Simulation summary

SiGe (F-43m) with In on 0.926% of the Ge sites (2.2×10²⁰ cm⁻³), ordered alloy, periodic array of neutral dopants, at the undoped r2SCAN lattice, no spin-orbit coupling | TASK on r2SCAN geometries (remark: not checked against measurements) | number of free holes per dopant 1
isolated neutral N–Ca diatomic system, lowest electronic state found, head-on collision, by centre-of-mass energy | scalar-relativistic PBE0 (remark: not checked against measurements) | distance of closest approach (at 3000 eV) 0.2058 Å
wurtzite-structure AlN with 6.25% cation-site occupancy by zirconium and 2.08% charge-compensating metal-site vacancies, (0001) film at -2% biaxial strain, one quasi-random Al44Zr3N48 cell, single domain | DFT (LDA) (remark: not checked against measurements) | piezoelectric constant e33 2.18 C/m² | piezoelectric constant e31 -0.83 C/m² | piezoelectric constant e15 -0.48 C/m² | piezoelectric constant e31,f of a clamped film -1.61 C/m²
rutile germania [P4_2/mnm, no. 136], substitutional C impurity at the O site, neutral, 1e20 defects/cm³ | PBEsol (partly with r2SCAN force constants) + T-matrix and Boltzmann transport (remark: the same calculation in r2SCAN missed its lab check; the change in the bonds probably reaches beyond the atoms calculated) | lattice thermal conductivity at 300 K (perpendicular to c) 31.5 W/(m K) | lattice thermal conductivity at 300 K (along c) 51.9 W/(m K)